Computed values

compound	system	functional	remark	segregation energy from its most stable form, which pushes one Ni off its site into an interstice, in bulk NiSi (negative if bound) (most stable site) [eV]
O in an interstitial site at the (111) twin boundary of MnP-structured NiSi	1.14 nm² per solute atom	RPBE	not checked against measurements	-1.77